Simulation summary

formula & system & theory & result \\
\hline
the gas-phase silylation MoHCp(CO)3 + SiH4 → MoH(SiH3)(CO)3 + CpH & - & ωB97X-D3(BJ) & Mo-C distance (reacting bond in the first reactant) 2.31 Å; Mo-C Mayer bond order (reacting bond in the first reactant) 1.96; Hirshfeld charge on the Mo in the first reactant 0.30 e; H-Si distance (reacting bond in the second reactant) 1.48 Å; H-Si Mayer bond order (reacting bond in the second reactant) 0.96 \\
prereaction complex for the ligand exchange Mo(CH2CHCH2)4(g) + AlH3(g) → MoH(CH2CHCH2)3(g) + AlH2(CH2CHCH2)(g) & singlet & ωB97X-D3(BJ) & Mo-C distance (bond that the reaction breaks) 2.28 Å; Mo-C Mayer bond order (bond that the reaction breaks) 1.77; Al-H distance (bond that the reaction breaks) 1.59 Å; Al-H Mayer bond order (bond that the reaction breaks) 0.95; Mo-H distance (bond that the reaction forms) 4.62 Å; Mo-H Mayer bond order (bond that the reaction forms) 0.00 \\
gas-phase ligand exchange MoCp(CO)2(NO) + Al(CH3)3 → Mo(CH3)(CO)2(NO) + Al(CH3)2Cp & - & ωB97X-D3(BJ) & Mo-C distance (reacting bond in the first reactant) 2.34 Å; Mo-C Mayer bond order (reacting bond in the first reactant) 1.78; Hirshfeld charge on the Mo in the first reactant 0.36 e; Al-C distance (reacting bond in the second reactant) 1.96 Å; Al-C Mayer bond order (reacting bond in the second reactant) 1.05; Hirshfeld charge on the Al in the second reactant 0.59 e \\
prereaction complex for the ligand exchange Mo(CH2CHCH2)4(g) + Zn(C2H5)2(g) → Mo(CH2CHCH2)3(C2H5)(g) + Zn(CH2CHCH2)(C2H5)(g) & singlet & ωB97X-D3(BJ) & Mo-C distance (bond that the reaction breaks) 2.28 Å; Mo-C Mayer bond order (bond that the reaction breaks) 1.84; Zn-C distance (bond that the reaction breaks) 1.96 Å; Zn-C Mayer bond order (bond that the reaction breaks) 0.96; Mo-C distance (bond that the reaction forms) 5.18 Å; Mo-C Mayer bond order (bond that the reaction forms) 0.00 \\
transition state of the gas-phase ligand exchange MoHCp(CO)3 + AlCl3 → MoHCl(CO)3 + AlCpCl2 & singlet path, step 1 of 2 & ωB97X-D3(BJ) & Mo-C distance (bond that the reaction breaks) 2.37 Å; Mo-C Mayer bond order (bond that the reaction breaks) 1.21; Al-Cl distance (bond that the reaction breaks) 2.15 Å; Al-Cl Mayer bond order (bond that the reaction breaks) 0.94; Mo-Cl distance (bond that the reaction forms) 2.95 Å; Mo-Cl Mayer bond order (bond that the reaction forms) 0.29 \\
the product complex of the gas-phase silylation MoCp2Cl2 + SiH4 → Mo(SiH3)CpCl2 + CpH & singlet & ωB97X-D3(BJ) & Mo-C distance (bond that the reaction breaks) 2.18 Å; Mo-C Mayer bond order (bond that the reaction breaks) 2.56; H-Si distance (bond that the reaction breaks) 3.13 Å; H-Si Mayer bond order (bond that the reaction breaks) 0.00; Mo-Si distance (bond that the reaction forms) 2.65 Å; Mo-Si Mayer bond order (bond that the reaction forms) 0.55 \\